First-principles data

formula; symmetry; case; method; remark; result
WNiSi (tungsten nickel silicide); No. 38; +1.5% [010]/[100] shear strain; DFT-PBEsol; -; DOS within ~0.4 eV of E_F 0.612 states/eV per atom
HfNbTi2O8 (hafnium niobium titanium oxide); No. 65; -; DFT-PBE; doubtful; "DOS within ~0.4 eV of E_F 0.337 states/eV per atom; spin polarization near E_F 46.44 %"